{"formula": "hydrogenated amorphous silicon, with 10% H (modelled as H12Si108)", "case": "reaction Si-Si + H2O → Si-OH + H-Si of one molecule with one Si-Si bond, at one 2.45 Å bond picked for a low transition state, with the attacked Si bonded to 1 H and 3 Si, and the leaving Si to 4 Si at angles of 109°, 119° and 122° to the bond", "xc": "rev-vdW-DF2 on r2SCAN+rVV10 geometries", "remark": "barely checked against measurements; a learned potential made the glass; probably about 0.2 eV too low, to judge by coupled cluster on molecules", "activation energy relative to the molecule's lowest-energy state next to the bond [eV]": 1.19}
{"formula": "Cl-capped silicon (100)-(2×1) surface, one Cl on each atom of the dimers", "case": "reaction Cl* + MoO2Cl2 → MoO2Cl3* (bound by one of its O in the place of that Cl), surface cell area 1.18 nm²", "xc": "HSE06-D3(BJ)//r2SCAN+rVV10", "remark": "r2SCAN+rVV10 missed its lab check on barriers", "activation energy from the adsorbed state [eV]": 0.57, "apparent barrier (transition state vs. separated reactants) [eV]": 0.17}
{"formula": "clean (0001) facet of Ru", "case": "reaction IMe → C5H7N2* + H* (by C-H scission; IMe = 1,3-dimethylimidazol-2-ylidene), surface cell area 1.01 nm²", "xc": "optB88-vdW//r2SCAN+rVV10", "remark": "r2SCAN+rVV10 missed its lab check on barriers", "activation energy from the adsorbed state [eV]": 0.62, "apparent barrier (transition state vs. separated reactants) [eV]": -1.97}
{"formula": "α-cristobalite SiO2(101) surface with 4.9 single silanols/nm²", "case": "etch step (*NH)2(*O)SiF + HF(g) → (*NH)2SiF2 + *OH (HF breaking the Si-O back bond; NH in place of two of the site's O neighbours), cell area 1.63 nm²", "xc": "RPBE//r2SCAN+rVV10", "remark": "r2SCAN+rVV10 missed its lab check on barriers", "activation barrier relative to the adsorbed reactants [eV]": 1.96, "E(TS) − E(separated reactants) [eV]": 1.59, "reverse barrier height [eV]": 1.44}